Computed values

r2SCAN with HSE06 band edges run on Ga/Si(001) Schottky junction finished: electron barrier height = 0.75 eV, hole barrier height = 0.37 eV; vs expt.: Ga on Si: Schottky barrier for electrons 0.72 eV (C-V)
r2SCAN+rVV10 run on P2_1/c Ca3WO6(001)/Fm-3m GeTe(110) finished: ideal work of separation (W_sep) = 0.88 J/m², minimum atom–atom distance between film and substrate = 1.89 Å, interfacial dipole energy = -2.44 eV
r2SCAN+rVV10 run on Pm-3m BaMoO3(111)/R-3c TeO3(0001) (remark: this method failed a lab check: work of separation) finished: ideal work of separation (W_sep) = 5.55 J/m²
r2SCAN+rVV10 run on I-42d CuInSe2(110)/F-43m GaAs(110) junction finished: valence band step from GaAs to CuInSe2 = 0.10 eV
r2SCAN+rVV10 with HSE06 band edges run on R-3 La4Ti3O12(0001) covered by P6/mmm SrAg5(0001) (remark: this method failed a lab check: a barrier's change between two metals on one substrate) finished: electron barrier height = 0.39 eV, hole barrier height = 4.10 eV
r2SCAN+rVV10 run on P6_3/mcm Y5Si3(0001)/R-3m Pt2Te3(0001) finished: ideal work of separation (W_sep) = 1.75 J/m², minimum atom–atom distance between film and substrate = 2.93 Å, Φ(Y5Si3) − Φ(Pt2Te3) = -2.14 eV
r2SCAN+rVV10 run on Pm-3m YMg(100)/Fm-3m ZrB12(100) finished: ideal work of separation (W_sep) = 3.88 J/m², minimum atom–atom distance between film and substrate = 2.29 Å, Φ(YMg) − Φ(ZrB12) = -1.83 eV
a dielectric-dependent hybrid with spin–orbit coupling run on AgNbO3–AgTaO3 heterointerface, (001) orientation, at the in-plane lattice constant of SrTiO3 finished: valence band step from AgTaO3 to AgNbO3 = 0.315 eV, calculated Eg(AgNbO3) = 2.178 eV, calculated Eg(AgTaO3) = 3.285 eV
r2SCAN with HSE06 band edges run on Mo3S4/4H-SiC(000-1) Schottky junction (remark: this method failed its lab check) finished: electron barrier height = 1.59 eV, hole barrier height = 1.55 eV
r2SCAN with HSE06 band edges run on ScPd3/Si(001) Schottky junction (remark: this method failed its lab check) finished: electron barrier height = 0.56 eV, hole barrier height = 0.56 eV
r2SCAN run on Lu5Si3 on Si(001), with segregated Bi finished: energy per unit interface area = 0.98 J/m²
r2SCAN run on Ho/GaSb(001) Schottky junction finished: energy per unit interface area = -2.39 J/m²
r2SCAN+rVV10 with HSE06 band edges run on Fd-3m C(110) covered by P4_2/mnm RuO2(100) (remark: this method failed a lab check: a barrier's change between two metals on one substrate) finished: electron barrier height = 4.25 eV, hole barrier height = 1.05 eV
r2SCAN+rVV10 run on Fm-3m Fe3Si(110)/Fd-3m La2Zr2O7(110) finished: minimum atom–atom distance between film and substrate = 2.07 Å, interfacial dipole energy = 2.03 eV
dielectric-dependent PBE0 run on a-Mg0.9Al0.1O1.05/1L-MoS2 insulator-semiconductor interface (remark: a learned potential made the glass; this method failed its lab check) finished: calculated band gap of the dielectric = 5.724 eV
HSE06 with spin–orbit coupling run on GaSb–Ga0.5625Al0.4375Sb heterointerface, (110) orientation, at the in-plane lattice constant of GaSb finished: conduction band step from GaSb to Ga0.5625Al0.4375Sb = 0.334 eV, valence band step from Ga0.5625Al0.4375Sb to GaSb = 0.180 eV, calculated Eg(GaSb) = 0.593 eV, calculated Eg(Al0.4375Ga0.5625Sb) = 1.107 eV